DFT results

compound, symmetry, system, method, remark, net moment [μB/atom], measured
TiCr3N4, "Pm-3m, no. 221", -, GGA-PBEsol, not the ground state, 0.89, -
EuOH, "R-3m, no. 166", "-4.5% biaxial strain parallel to (0001), zero out-of-plane strain", r²SCANh, -, 2.00, -
Pb2Fe2OS2F2, I4/mmm, -1% biaxial strain in the (001) plane, GGA-PBEsol, -, 0.78, -
VFeSb, P63/mmc, -3% uniaxial strain along [1-100], HSE, doubtful, 0.83, -
LaEr2NC2, "P-3m1, no. 164", -, GGA-PBEsol, -, 1.09, -
Rh4Ni, "C2/m, no. 12", -, HSE, -, 0.31, -
MnSn2 (manganese distannide), "P4/mmm, no. 123", -, r²SCAN+SOC, not the ground state, 1.30, -
YVOSe2, "C2/m, no. 12", -, HSE, -, 0.40, -
PtMn, "P4/mmm, no. 123", -, rev-vdW-DF2+SOC, -, 0.00, -
Ba3FeBi2O9, "P-3m1, no. 164", sheared by +2.25% between the [11-20] and [1-100] axes, r²SCAN+rVV10, -, 0.30, -
TaCo, "Pm-3m, no. 221", same cell size and shape as VCo, optB86b-vdW, -, 0.00, -
MnCo2Ge, "Fm-3m, no. 225", -1.5% biaxial strain parallel to (001), LDA, -, 1.25, "unstrained MnCo2Ge (L21, Fm-3m): saturation moment per atom 1.28 μB (spontaneous magnetisation at 4.2 or 5 K)"